| Formula | Case | Method | Remark | Mean nearest-neighbor distance of N [Å] | Displacement of N from the lattice site [Å] | Magnetic moment per dopant [μB] | Mean nearest-neighbor distance of the replaced atom in the undoped host [Å] |
|---|---|---|---|---|---|---|---|
| nitrogen-doped 2H-MoTe₂ (P63/mmc) at a doping level of 4.1×10²⁰ atoms/cm³ (1.56% Te-site substitution) | bulk layered, fixed cell of the undoped crystal (r2SCAN+rVV10), periodic neutral dopants, 3m site | r2SCAN+rVV10 | not checked against measurements | 1.992 | 1.01 | 0.87 | 2.722 |